{"compound": "tetragonal Nb4VGeB2", "space_group": "I4/mcm", "method": "r²SCAN", "ΔE_f [eV/atom]": -0.7}
{"compound": "orthorhombic RaIBr", "space_group": "Pnma", "method": "r2SCAN+rVV10", "magnetic moment per atom [μ_B/atom]": 0.0}